Q: What does transition-state theory on ωB97M-V//r2SCAN+rVV10 give for the reaction O-SiHCl2* + H2O → O-SiHCl(OH)* + HCl (co-reactant's ligand exchange; following O-H* + SiHCl3 → O-SiHCl2* + HCl; the grafted Si is bonded to one O of the surface) on amorphous InGaZnO4 with 6.9 OH per nm² (1.16 nm² cell) (remark: r2SCAN+rVV10 missed its lab check on barriers; a higher saddle may lie on the way; a lower path may exist; one patch of a glass that a learned potential made)?
A: The log10 k<sub>ads</sub>→TS (k in s⁻¹) at 300 °C is 2.6 and the log10 k<sub>ads</sub>→TS (k in s⁻¹) at 400 °C is 4.0.

Q: What does transition-state theory on rev-vdW-DF2//r2SCAN+rVV10 give for the reaction C2H5* + H* → C2H6(g) (recombinative desorption) at two bonded surface atoms (Al-C2H5 and N-H) on otherwise bare AlN(11-20) surface (1.07 nm² cell) (remark: r2SCAN+rVV10 missed its lab check on barriers)?
A: The log₁₀ k at 1100 °C (barrier crossing, k in s⁻¹) is 7.9, the log₁₀ k at 1350 °C (barrier crossing, k in s⁻¹) is 8.7 and the log₁₀ k at 1600 °C (barrier crossing, k in s⁻¹) is 9.3.

Task: estimate the transition-state theory on RPBE//r2SCAN+rVV10 result for the reaction C(CH3)3* → H* + CH2C(CH3)2(g) (β-hydride elimination; the group's β H atom goes to a surface Sb atom that is bonded to its site) at two bonded surface atoms (Ga-C(CH3)3 and bare Sb) on otherwise adsorbate-free GaSb(110) surface (1.58 nm² cell) (remark: not checked against measurements; a lower path may exist).
Answer: log10 k (s⁻¹) for barrier crossing from the initial state of the path, 400 °C 0.2, log10 k (s⁻¹) for barrier crossing from the initial state of the path, 550 °C 2.6 and log10 k (s⁻¹) for barrier crossing from the initial state of the path, 700 °C 4.3

Task: estimate the transition-state theory on rev-vdW-DF2//r2SCAN+rVV10 result for the reaction MoCl5 → MoCl4* + Cl* (dissociative adsorption) on bare Cu(100) surface (1.01 nm² cell) (remark: r2SCAN+rVV10 missed its lab check on barriers; the saddle may be that of another motion).
Answer: log10 k<sub>ads</sub>→TS (k in s⁻¹) at 100 °C 10.0, log10 k<sub>ads</sub>→TS (k in s⁻¹) at 200 °C 10.6, log10 k<sub>ads</sub>→TS (k in s⁻¹) at 300 °C 11.0 and log10 k<sub>ads</sub>→TS (k in s⁻¹) at 400 °C 11.3

Q: What does transition-state theory on HSE06-D3(BJ)//r2SCAN+rVV10 give for the reaction O-H* + (O)2Ta(NtBu)(NEt2)* → (O)3Ta(NtBu)* + HNEt2 (later ligand exchange; following O-H* + Ta(NtBu)(NEt2)3 → O-Ta(NtBu)(NEt2)2* + HNEt2 and then O-H* + O-Ta(NtBu)(NEt2)2* → (O)2Ta(NtBu)(NEt2)* + HNEt2; the grafted Ta is bonded to two O and one OH of the surface) on α-Al<sub>2</sub>O<sub>3</sub>(0001) bearing 15.3 bridging OH per nm² (hydroxylated) (1.37 nm² cell) (remark: r2SCAN+rVV10 missed its lab check on barriers; the products lie above the transition state)?
A: The log₁₀ k at 100 °C (barrier crossing, k in s⁻¹) is 10.7, the log₁₀ k at 200 °C (barrier crossing, k in s⁻¹) is 11.2, the log₁₀ k at 300 °C (barrier crossing, k in s⁻¹) is 11.5 and the log₁₀ k at 400 °C (barrier crossing, k in s⁻¹) is 11.7.

Q: What does transition-state theory on r2SCAN+rVV10 give for the etch step *Ge + *OH + HCl(g) → *Ge-Cl + H2O(g) (HCl turning OH into H2O; once the site has reacted with 1 HCl) on clean rutile-type GeO<sub>2</sub>(110) (1.07 nm² cell) (remark: not checked against measurements; sensitive to the slab's thickness; the products lie above the transition state)?
A: The log10 of the elementary-step rate constant in s⁻¹ from the adsorbed state at T = 25 °C is 11.4, the log10 of the elementary-step rate constant in s⁻¹ from the adsorbed state at T = 250 °C is 11.6 and the log10 of the elementary-step rate constant in s⁻¹ from the adsorbed state at T = 600 °C is 11.8.

Q: What does transition-state theory on RPBE//r2SCAN+rVV10 give for the reaction Pb (adatom) + Si (top layer) → Pb (top layer) + Si (adatom) (an adatom's exchange into the top layer) on clean Si<sub>0.75</sub>Ge<sub>0.25</sub>(001)-(2×1), coherently strained to the Si lattice constant (−1.0%) (2.36 nm² cell) (remark: not checked against measurements; a structure isn't fully relaxed; one random arrangement of the alloy)?
A: The log10 k (k in s⁻¹) at 400 °C is 3.2, the log10 k (k in s⁻¹) at 600 °C is 5.5, the log10 k (k in s⁻¹) at 800 °C is 6.9 and the log10 k (k in s⁻¹) at 1000 °C is 7.8.

Task: estimate the transition-state theory on rev-vdW-DF2//r2SCAN+rVV10 result for the etch step (*Ge)2(*GeH)GeF + HCl(g) → (*Ge)2GeClF + *GeH2 (HCl breaking the Ge-Ge dimer bond) on (100) germanium with a 2×1 dimer reconstruction and every dimer atom singly H-terminated (1.28 nm² cell) (remark: r2SCAN+rVV10 missed its lab check on barriers).
Answer: log10 of the elementary-step rate constant in s⁻¹ from the adsorbed state at T = 25 °C -8.0, log10 of the elementary-step rate constant in s⁻¹ from the adsorbed state at T = 250 °C 1.0 and log10 of the elementary-step rate constant in s⁻¹ from the adsorbed state at T = 600 °C 5.7